When tris(tert-butoxy)(hydroxy)silane adsorbed on a full inhibitor layer of butanethiol (bound by BuSH → C4H9S* + ½ H2; 6.1 per nm²) on bare W(110) (1.48 nm² cell) is calculated with r2SCAN+rVV10, the shortest H···H distance between the molecule and an inhibitor is 1.90 Å, the precursor Si height above the top non-hydrogen atom of the undisturbed layer is 3.1 Å and the net Bader charge of the adsorbed molecule is 0.00 e. We ran transition-state theory on rev-vdW-DF2//r2SCAN+rVV10 on the reaction Mo(CO)6 → Mo(CO)5* + CO* at a full inhibitor layer of acetic acid (bound by AcOH → C2H3O2* + ½ H2; 5.6 per nm²) on bare TiN(100) (1.78 nm² cell, gas at 10 Pa) (remark: not checked against measurements; with estimated vibrations) and found that its log k (base 10, k in s⁻¹) for the surface reaction from the adsorbed state at 250 °C is -5.0. When the reaction F* + Hf(MeCp)2Me(OMe) → OMe* + Hf(MeCp)2MeF (Hf(MeCp)2Me(OMe) = methoxo(methyl)bis(methylcyclopentadienyl)hafnium) on amorphous Si3N4 with 4.3 F and 4.3 NH per nm² (1.16 nm² cell) is calculated with r2SCAN+rVV10 (remark: this method missed its lab check on barriers; a higher saddle may lie on the way; its edge-sharing tetrahedra may be unusually reactive; one patch of a glass that a learned potential made; the slab has a lower form), the activation barrier relative to the adsorbed state is 1.07 eV and the transition-state energy referenced to the reactants at infinite separation is 0.04 eV. When tricarbonyl(trimethylenemethane)ruthenium adsorbed on OH-covered m-HfO₂(1̄11) (terminal hydroxyls: 2.3 nm⁻², bridging hydroxyls: 2.3 nm⁻²) (1.31 nm² of surface per supercell) is calculated with transition-state theory on r2SCAN+rVV10 (remark: not checked against measurements), the Arrhenius E_des for intact molecular desorption at 250 °C is 0.85 eV, the lg(A/s⁻¹) for desorption of the undissociated molecule, T = 250 °C is 17.8, the common logarithm of k_des in s⁻¹ for the molecularly adsorbed species leaving intact at 150 °C is 7.7, the common logarithm of k_des in s⁻¹ for the molecularly adsorbed species leaving intact at 250 °C is 9.6, the common logarithm of k_des in s⁻¹ for the molecularly adsorbed species leaving intact at 350 °C is 10.9 and the common logarithm of k_des in s⁻¹ for the molecularly adsorbed species leaving intact at 450 °C is 11.9. We ran transition-state theory on r2SCAN+rVV10 on the reaction MoF6 → MoF5* + F* at a full inhibitor layer of butylphosphonic acid (bound by BuPO3H2 + OH* → PC4H10O3* + H2O; 5.4 per nm²), less one molecule per cell, on amorphous Al2O3 with 7.2 OH per nm² (1.11 nm² cell, gas at 10 Pa) (remark: not checked against measurements; a higher saddle may lie on the way; an unconfirmed saddle; one patch of a glass that a learned potential made; the reference layer relaxed to a lower form; the slab has a lower form; with estimated vibrations) and found that its log k (base 10, k in s⁻¹) for the surface reaction from the adsorbed state at 400 °C is 3.2. We ran r2SCAN+rVV10 on the reaction Ru(EtCp)2 → C14H17Ru* + H* (by C-H scission; Ru(EtCp)2 = bis(ethylcyclopentadienyl)ruthenium) at a full inhibitor layer of butanethiol (bound by BuSH → C4H9S* + ½ H2; 5.9 per nm²), less one molecule per cell, on clean Cu(100) (1.01 nm² of surface per supercell) (remark: not checked against measurements; a higher saddle may lie on the way; the reference layer relaxed to a lower form) and found that its transition-state energy referenced to the reactants at infinite separation is 1.95 eV and its increase in TS energy caused by the inhibitor, relative to the uninhibited surface, each at its best site is 2.07 eV. We ran transition-state theory on rev-vdW-DF2//r2SCAN+rVV10 on the reaction O-H* + Mo(MeCp)(CO)2(NO) → O-Mo(CO)2(NO)* + MeCpH (Mo(MeCp)(CO)2(NO) = dicarbonyl(methylcyclopentadienyl)(nitrosyl)molybdenum) on amorphous MoO3 with 4.1 OH per nm² (a model of molybdenum's native oxide) (1.46 nm² cell, gas at 10 Pa) (remark: this method missed its lab check on sticking probabilities; a higher saddle may lie on the way; a lower path may exist; a spin crossing wasn't calculated; a structure isn't fully relaxed; one patch of a glass that a learned potential made; with estimated vibrations) and found that its log10(r_net / s⁻¹) per site at 150 °C, competing reactions neglected is -7.1, its log10(r_net / s⁻¹) per site at 250 °C, competing reactions neglected is -6.3, its log10(r_net / s⁻¹) per site at 350 °C, competing reactions neglected is -5.6 and its log10(r_net / s⁻¹) per site at 450 °C, competing reactions neglected is -5.2. We ran transition-state theory on rev-vdW-DF2//r2SCAN+rVV10 on H2 adsorbed on Cu2O(100) with 5.6 bridging OH per nm² (a model of copper's native oxide), carrying the product of CoCp(CO)2 → C7H4CoO2* + H* (by C-H scission) (1.43 nm² cell) (remark: not checked against measurements; the precursor's own reaction is doubtful) and found that its common logarithm of k_des in s⁻¹ for the molecularly adsorbed species leaving intact at 450 °C is 13.1. We ran transition-state theory on rev-vdW-DF2//r2SCAN+rVV10 on the reaction Ru(tmm)(CO)3 → Ru(tmm)(CO)2* + CO* (Ru(tmm)(CO)3 = tricarbonyl(trimethylenemethane)ruthenium) at a full inhibitor layer of (dimethylamino)trimethylsilane (bound by SiMe3(NMe2) → SiC3H9* + C2H6N*; 1.1 per nm²), less one molecule per cell, on Ru(0001), with a quarter layer of O in hcp hollows (2×2) (1.76 nm² cell, gas at 10 Pa) (remark: not checked against measurements; the product can fall back, so it assumes a further step that takes 1 s; with estimated vibrations) and found that its log10(r_net / s⁻¹) per site at 150 °C, competing reactions neglected is 2.8, its log10(r_net / s⁻¹) per site at 250 °C, competing reactions neglected is 2.4 and its log10(r_net / s⁻¹) per site at 350 °C, competing reactions neglected is 2.2. We ran transition-state theory on r2SCAN+rVV10 on the reaction Hf(NMe2)4 → Hf(NMe2)3* + NMe2* (Hf(NMe2)4 = tetrakis(dimethylamido)hafnium) at a full inhibitor layer of ethanol (bound by EtOH → C2H5O* + ½ H2; 7.8 per nm²), less one molecule per cell, on distorted bare cubic TaN(100) surface (1.54 nm² slab cell, gas phase at 10 Pa) (remark: not checked against measurements; a structure isn't fully relaxed; from a constrained structure, not a true saddle; its electronic state is in doubt; the ideal slab's distortion is peculiar to this cell; the inhibitors move aside, over an unknown barrier; with estimated vibrations) and found that its log₁₀ of the Arrhenius prefactor for the surface reaction starting from the adsorbed state, in s⁻¹, at 250 °C is 8.4 and its log k (base 10, k in s⁻¹) for the surface reaction from the adsorbed state at 250 °C is -28.2. We ran transition-state theory on optB88-vdW//r2SCAN+rVV10 on the reaction MoO2Cl2 → MoO2Cl* + Cl* at a full inhibitor layer of butyltrihydroxysilane (bound by Si(nBu)(OH)3 → SiC4H11O3* + ½ H2; 5.2 per nm²) on clean Mo(110) (1.54 nm² slab cell, gas phase at 10 Pa) (remark: not checked against measurements; from a constrained structure, not a true saddle; includes a rearrangement of the surface; the adsorbed precursor is ionized, so this holds only at about one per cell; the inhibitors move aside, over an unknown barrier; the product can fall back, so it assumes a further step that takes 1 s; the reference layer relaxed to a lower form; the top may be a constrained point on the way into the layer; with estimated vibrations) and found that its log10(r_net / s⁻¹) per site at 250 °C, competing reactions neglected is -21.2, its log10(r_net / s⁻¹) per site at 400 °C, competing reactions neglected is -19.6 and its log10(r_net / s⁻¹) per site at 550 °C, competing reactions neglected is -18.6. When the reaction [C2H5O]* + Hf(NMe2)4 → NMe2* + [C2H5O]Hf(NMe2)3 (Hf(NMe2)4 = tetrakis(dimethylamido)hafnium) at a full inhibitor layer of ethanol (bound by EtOH → C2H5O* + H*; 5.1 per nm²) on bare (001) face of TiSi₂ in the C54 structure (Strukturbericht notation) (1.57 nm² of surface per supercell) is calculated with rev-vdW-DF2//r2SCAN+rVV10 (remark: not checked against measurements; a surface atom is drawn up, over an unknown barrier; from a constrained structure, not a true saddle; includes a rearrangement of the surface; the slab has a lower form; the top may be a constrained point on the way into the layer), the transition-state energy referenced to the reactants at infinite separation is 0.57 eV. When the reaction Ru(EtCp)2 → C14H17Ru* + H* (by C-H scission; Ru(EtCp)2 = bis(ethylcyclopentadienyl)ruthenium) at a full inhibitor layer of butanethiol (bound by BuSH → C4H9S* + ½ H2; 7.0 per nm²), less one molecule per cell, on clean Rh(111) (0.99 nm² of surface per supercell) is calculated with optB88-vdW//r2SCAN+rVV10 (remark: not checked against measurements; a higher saddle may lie on the way; its electronic state is in doubt; r2SCAN+rVV10's magnetism here may be an artefact; the reference layer relaxed to a lower form), the transition-state energy referenced to the reactants at infinite separation is 3.10 eV, the activation barrier relative to the adsorbed state is 4.03 eV and the increase in TS energy caused by the inhibitor, relative to the uninhibited surface, each at its best site is 4.47 eV. We ran transition-state theory on r2SCAN+rVV10 on the reaction O-[C5H13O2Si]* + MoCl5 → O-MoCl4* + [C5H13O2Si]Cl at a full inhibitor layer of trimethoxy(propyl)silane (bound by Si(nPr)(OMe)3 + H* → SiC5H13O2* + CH4O; 1.6 per nm²) on amorphous Ta₂O₅ with 4.7 OH/nm² (1.27 nm² slab cell, gas phase at 10 Pa) (remark: not checked against measurements; an unconfirmed saddle; one patch of a glass that a learned potential made; the slab has a lower form; with estimated vibrations) and found that its log10(r_net / s⁻¹) per site at 250 °C, competing reactions neglected is -6.0, its log10(r_net / s⁻¹) per site at 400 °C, competing reactions neglected is -4.8 and its log10(r_net / s⁻¹) per site at 550 °C, competing reactions neglected is -4.0. We ran rev-vdW-DF2//r2SCAN+rVV10 on the reaction MoO2Br2 → MoO2Br* + Br* (with one of the surface's O pulled off it and onto the Mo in the product's settled form) on native oxide of Co metal (wurtzite CoO(0001) model, 5.7 bridging OH groups per nm²) (1.40 nm² of surface per supercell) (remark: not checked against measurements; other bonds change too; this method nearly closes the oxide's gap) and found that its energy change from isolated reactants to adsorbed products, surface annealed is -2.91 eV. When the reaction C4H7O2* + H2 → nPrCOOH + H* at a full inhibitor layer of butanoic acid (bound by nPrCOOH + OH* → C4H7O2* + H2O; 3.4 per nm²) on amorphous SiO2 with 4.1 OH per nm² (1.45 nm² cell) is calculated with r2SCAN+rVV10 (remark: one patch of a glass that a learned potential made; the saddle covers only part of the step; the slab has a lower form), the H–O separation at the saddle point for the bond that forms is 1.20 Å, the H–Si separation at the saddle point for the bond that forms is 1.67 Å, the transition-state distance of the cleaved H-H bond is 1.01 Å, the dTS(O–Si) of the bond cleaved in the reaction is 1.76 Å, the lower bound on the magnitude of the imaginary vibrational frequency at the transition state is 672 1/cm and the ZPE(TS) − ZPE(separated reactants) is 0.17 eV. We ran transition-state theory on r2SCAN+rVV10 on the reaction Si-H* + HfCp(NMe2)3 → Si-NMe2* + HfH(C5H5)(NMe2)2 (HfCp(NMe2)3 = (cyclopentadienyl)tris(dimethylamido)hafnium) on hydrogen-terminated 4H-SiC(0001) surface with one H bonded to each topmost Si (0.98 nm² slab cell, gas phase at 10 Pa) (remark: this method missed its lab check on sticking probabilities; on the hexagonally stacked one of this polytype's two terraces; with estimated vibrations) and found that its log₁₀ of the Arrhenius prefactor for the surface reaction starting from the adsorbed state, in s⁻¹, at 250 °C is 10.5 and its log k (base 10, k in s⁻¹) for the surface reaction from the adsorbed state at 250 °C is -16.7. We ran HSE06-D3(BJ)//r2SCAN+rVV10 on the reaction O-[C3H9Si]* + Hf(NMe2)4 → O-Hf(NMe2)3* + [C3H9Si]NMe2 (Hf(NMe2)4 = tetrakis(dimethylamido)hafnium) at a full inhibitor layer of (dimethylamino)trimethylsilane (bound by SiMe3(NMe2) + H* → SiC3H9* + C2H7N; 2.5 per nm²), less one molecule per cell, on amorphous Si₂N₂O surface terminated with 1.7 NH₂, 3.4 OH and 3.4 NH groups per nm² (1.18 nm² of surface per supercell) (remark: not checked against measurements; its edge-sharing tetrahedra may be unusually reactive; one patch of a glass that a learned potential made; the slab has a lower form) and found that its energy of the adsorbed products relative to the separated reactants is -0.18 eV and its energy of the separated products relative to the separated reactants is -0.70 eV. When the reaction C4H9S* + H* → BuSH at a full inhibitor layer of butanethiol (bound by BuSH + OH* → C4H9S* + H2O; 5.8 per nm²) on hydroxyl-covered hexagonal La₂O₃(0001) (OH coverage 10.0 nm⁻²) (1.20 nm² of surface per supercell) is calculated with r2SCAN+rVV10 (remark: the slab has a lower form; the surface has many forms, and lower ones may exist), the H–S separation at the saddle point for the bond that forms is 1.46 Å, the dTS(O–H) of the bond cleaved in the reaction is 1.53 Å, the smallest of the 3 scissile sulfur–lanthanum bond distances at the transition state is 3.29 Å, the longest sulfur–lanthanum distance in the transition state among the 3 such bonds broken in the reaction is 3.78 Å, the lower bound on the magnitude of the imaginary vibrational frequency at the transition state is 391 1/cm and the zero-point energy (ZPE) correction to the activation barrier is -0.13 eV. When H2 adsorbed on AlN(0001), with NH2 on three in four of the top Al atoms and NH3 on the rest, carrying the product of N-H* + MoCp2H2 → N-MoH2(C5H5)* + CpH (1.00 nm² of surface per supercell) is calculated with r2SCAN+rVV10 (remark: the polar slab has an unscreened field; the precursor's own reaction is doubtful), the shift in the slab cell's dipole moment caused by adsorption (positive end towards vacuum counted as positive) is 0.00 e Å, the ZPE correction to the adsorption energy is 0.06 eV and the adsorption entropy ΔS_ads at 250 °C and 1 bar, harmonic approximation is -76 J/(mol K). We ran optB88-vdW//r2SCAN+rVV10 on the reaction Cl* + SiH3Cl → H* + SiH2Cl2 on Si₀.₅Ge₀.₅(100)(2×1) at 1 ML Cl coverage (one Cl on each dimer atom) (1.22 nm² of surface per supercell) (remark: not checked against measurements; one random arrangement of the alloy) and found that its energy of the adsorbed products relative to the separated reactants is -0.16 eV, its energy of the separated products relative to the separated reactants is -0.04 eV and its desorption energy of the gaseous by-product is 0.12 eV. We ran rev-vdW-DF2//r2SCAN+rVV10 on the reaction MoO2Cl2 → MoO2Cl* + Cl* on Co(0001), with a full layer of H in fcc hollows (0.84 nm² cell) (remark: r2SCAN+rVV10 missed its lab check on barriers; an unconfirmed saddle) and found that its activation barrier relative to the adsorbed state is 1.47 eV and its transition-state energy referenced to the reactants at infinite separation is 1.10 eV. When the reaction MoO2Cl2 → MoO2Cl* + Cl* on bare β-Mo2N(001) (1.44 nm² slab cell, gas phase at 10 Pa) is calculated with transition-state theory on r2SCAN+rVV10 (remark: this method missed its lab check on sticking probabilities; its electronic state is in doubt; r2SCAN+rVV10's magnetism here may be an artefact; the product can fall back, so it assumes a further step that takes 1 s; the slab has a lower form), the log10(r_net / s⁻¹) per site at 150 °C, competing reactions neglected is -3.4, the log10(r_net / s⁻¹) per site at 250 °C, competing reactions neglected is -2.6, the log10(r_net / s⁻¹) per site at 350 °C, competing reactions neglected is -2.1 and the log10(r_net / s⁻¹) per site at 450 °C, competing reactions neglected is -1.7. We ran transition-state theory on rev-vdW-DF2//r2SCAN+rVV10 (no better than guessing on published processes) on the initial uptake of dicarbonyl(cyclopentadienyl)cobalt with no inhibitor on clean Co(0001) vs. amorphous SiO₂ with 4.1 OH/nm² (under 10 Pa of precursor) (remark: this method missed its lab check on sticking probabilities; first steps on ideal surfaces, not a film's selectivity; one patch of a glass that a learned potential made; the slab has a lower form; this approach missed its lab check on selectivity; uptake on Co(0001) may be too high; uptake on SiO2 may be too low) and found that its log10 of the uptake rate ratio of Co(0001) to SiO₂ at 150 °C is 18.4, its log10 of the uptake rate ratio of Co(0001) to SiO₂ at 250 °C is 15.8 and its log10 of the uptake rate ratio of Co(0001) to SiO₂ at 350 °C is 13.9.